We ran r²SCAN+rVV10 on ClF3 on p(2×1)-O/W(110), 0.5 ML O in threefold hollows (coverage 0.88 per nm², reacted: split into Cl (on W) and 3 × F (on W), 3 Cl-F bonds opened) and found that its Bader net charge of the original adsorbate is -2.62 e and its work function change upon adsorption is 0.37 eV.